{"compound": "bare Si(100)-p(2×2) surface with asymmetric dimers", "system": "one impact of a neutral 15 eV Ar atom, incident along the normal, aimed at a point 0.1 Å from the middle of the widest gap between the top atoms, on a line that passes 2.00 Å from Si 1.4 Å below the top and 0.10 Å from Si 2.7 Å below the top, slab at 0 K, depths below the host's highest atom, negative above it", "method": "r2SCAN molecular dynamics", "remark": "one trajectory, not a mean", "slab kinetic energy at 1.3 fs [eV]": 0.00, "slab kinetic energy at 8.9 fs [eV]": 0.00, "slab kinetic energy at 16.6 fs [eV]": 0.00, "slab kinetic energy at 24.4 fs [eV]": 0.02, "slab kinetic energy at 32.8 fs [eV]": 0.24, "slab kinetic energy at 46.5 fs [eV]": 3.18}